Within r2SCAN+D3(BJ), Si3GeCl8 [Pm, no. 6] is found to have an average electron effective mass of 0.41 m₀.